First-principles data

- Ba3 Li1 Mg1 (Cmcm): DFT-PBEsol net magnetic moment μ 0.0 μB/atom
- La4 Si2 Sn5 (Pmm2): DFT (r2SCAN) net magnetic moment μ 0.0 μB/atom
- Ag1 Ga2 Li1 S4 (I-4): hybrid DFT (HSE06) net magnetic moment μ 0.0 μB/atom
- wurtzite BeTe (P63mc): r2SCAN+rVV10 net magnetic moment μ 0.0 μB/atom
- Nb1 Pb15 Te24 (P1): r2SCAN+rVV10 net magnetic moment μ 0.0 μB/atom
- fcc Pb: DFT (r2SCAN) net magnetic moment μ 0.0 μB/atom
- O9 Sr1 V4 (P4/n): r2SCAN+U (remark: the magnetic order is undecided) net magnetic moment μ 0.0 μB/atom
- O32 Ru1 Sn7 W8 (C2): DFT (r2SCAN) net magnetic moment μ 0.0 μB/atom
- Au1 Ti6 Zn1 (Pm-3): r2SCAN+rVV10 net magnetic moment μ 0.0 μB/atom
- Mg4 Mn1 Se1 Te4 (I-4): r2SCAN+rVV10 net magnetic moment μ 0.0 μB/atom
- Ca5 Mn1 O6 (C2/m): r2SCANh net magnetic moment μ 0.0 μB/atom
- O4 Pb1 Zr1 (Pnc2): DFT (r2SCAN) net magnetic moment μ 0.0 μB/atom
- Sc2GeN (P63/mmc): DFT (r2SCAN) net magnetic moment μ 0.0 μB/atom
- As3 Ge1 Li5 (C2/c): DFT (r2SCAN) net magnetic moment μ 0.0 μB/atom
- InSbO3 (R-3): vdW-DF-cx net magnetic moment μ 0.0 μB/atom
- K4 O4 Re1 (C2/m): DFT (r2SCAN) net magnetic moment μ 0.0 μB/atom